{"formula": "YNaAs2O7", "sg": "C2", "xc": "GGA-PBEsol", "computed Eg^dir [eV]": 3.821}
{"formula": "TiZrCrRu", "sg": "P4mm", "xc": "r²SCAN", "E_f [eV per atom]": -0.29}
{"formula": "Na2MgZrTe4", "sg": "P2/m", "xc": "GGA-PBEsol", "remark": "without LO-TO splitting", "maximum zone-center phonon frequency (no LO-TO splitting) [cm^-1]": 228}
{"formula": "In2S2Te", "sg": "Cc", "xc": "GGA-PBEsol", "remark": "doubtful", "static dielectric constant ε0": 13.9}